Simulation summary

With r2SCAN meta-GGA, we obtain for the (310) surface of NaBa4Sb3O12 (space group Im-3m) (ending in O (out of 3 O) over O, from the bulk band edges) a CBM depth below vacuum of 2.99 eV. Calculations on the (110) surface of CsSnI3 (space group P4/mbm) (ending in half a plane of Sn2I2 over I, from the bulk band edges) with HSE06 hybrid DFT yield a CBM depth below vacuum of 3.75 eV. Calculations on the (100) surface of C7H9Cl4Hg2NO (space group No. 2) (terminated by H2Cl over CCl, H, C, C, N and Hg2C3H3, from the bulk band edges) with r²SCAN+rVV10 yield a CBM depth below vacuum of 3.95 eV. With HSE06 hybrid DFT, we obtain for the (110) surface of CaTiGeO5 (space group C2/c) (ending in O over CaGeO, from the bulk band edges) a CBM depth below vacuum of 4.22 eV. Calculations on the (10-10) surface of BaZnMnF6 (space group P312) (ending in 2 F over Zn, from the bulk band edges) with r²SCAN+U yield a CBM depth below vacuum of 2.57 eV. With r2SCAN meta-GGA, we obtain for the (0001) surface of PdGeF6 (space group No. 148) (terminated by half a layer of Pd over 3 F, from the bulk band edges) a CBM depth below vacuum of 6.34 eV. With HSE06 hybrid DFT, we obtain for the (10-2) surface of SrZnV2O7 (space group P21/c) (ending in O over O and O, from the bulk band edges) a CBM depth below vacuum of 4.07 eV. With r2SCAN meta-GGA, we obtain for the (100) surface of strontium disulfide (space group No. 140) (terminated by half a layer of Sr over S, from the bulk band edges) a CBM depth below vacuum of 2.08 eV. Calculations on the (101) surface of In2GeSe (space group No. 122) (terminated by half a layer of In over Se, from the bulk band edges) with r²SCAN+rVV10 yield a CBM depth below vacuum of 4.77 eV. Calculations on the (100) surface of diantimony trisulfide (space group No. 12) (terminated by S over SbS, from the bulk band edges) with HSE06 hybrid DFT yield a CBM depth below vacuum of 4.10 eV. With r²SCAN+rVV10, we obtain for the (01-11) surface of α-Mg3Bi2 (space group P-3m1) (ending in Bi over Mg, from the bulk band edges) a CBM depth below vacuum of 4.39 eV. With HSE06 hybrid DFT, we obtain for the (51-2) surface of Sr6Mg7H26 (space group No. 12) (terminated by half a layer of H over H, H, half a layer of H and 2 H, from the bulk band edges) a CBM depth below vacuum of 1.71 eV. Calculations on the (100) surface of YAgSe2 (space group No. 113) (terminated by Se over YAg, from the bulk band edges) with r2SCAN meta-GGA yield a CBM depth below vacuum of 4.63 eV. With HSE06 hybrid DFT, we obtain for the (110) surface of lanthanum diphosphide (space group No. 9) (terminated by half a layer of P over P and LaP, from the bulk band edges) a CBM depth below vacuum of 3.54 eV. Calculations on the (210) surface of dipotassium tritelluride (space group No. 62) (terminated by KTe over Te, from the bulk band edges) with HSE06 hybrid DFT yield a CBM depth below vacuum of 3.03 eV. Calculations on the (10-13) surface of InSiS3 (space group No. 162) (terminated by S over S, half a layer of Si, S, In, S and S, from the bulk band edges) with HSE06 hybrid DFT yield a CBM depth below vacuum of 4.55 eV.